{"formula": "AmPa₄O₁₀", "sg": "#166", "xc": "r²SCAN", "formation energy from the elements [eV/atom]": -3.82}
{"formula": "VMo5Cr4", "sg": "P4/mmm", "xc": "r²SCAN", "formation energy from the elements [eV/atom]": 0.11}
{"formula": "Pu₃Sc₃LiS₈", "sg": "#166", "xc": "r²SCAN", "formation energy from the elements [eV/atom]": -2.11}
{"formula": "Ni₄Ca₂Ge₃As", "sg": "#99", "xc": "r²SCAN", "formation energy from the elements [eV/atom]": -0.61}